Computed values

HSEsol+SOC gives SbBN2 [R3m] a theoretical Eg of 0.00 eV.
HSE06@PBE predicts that HfSnO₄ [Cmmm, #65] (-1.2% strain applied along the [001] axis) has a theoretical min. direct gap of 4.236 eV.
PBEsol predicts that Tl₃PBr₆ [Fm-3m, #225] (remark: doubtful: it includes the strain energy of another functional's geometry) has a ΔEf of -0.64 eV/atom.
PBE predicts that Pb₂HfSnTe₆ [P-3m1, #164] (P = 3 GPa) has a unit-cell edge length c of 5.845 Å, a crystal density of 8.111 g cm⁻³ and an average Pb-site bond length (12 nearest neighbors) of 3.688 Å.